Sn2Si4C3Ge3 [Pmm2], -1% biaxial strain in the (010) plane | AM05 | density of states within about 0.4 eV of the Fermi level: 0.063 states/eV per atom